Calculated properties

compound	symmetry	functional	result
In₁₃Ba₇	P3̄m1	r²SCAN	Fermi-level density of states 0.48 per eV per atom
UOBr₄	I4/m	r2SCAN+rVV10	electron density-of-states effective mass 29 m₀; Nc at 300 K 3.9e+21 cm⁻³; CB1–CB2 separation 0.17 eV; hole mass 2.0 m₀; hole density-of-states effective mass 2.3 m₀; effective DOS Nv (T = 300 K) 9e+19 cm⁻³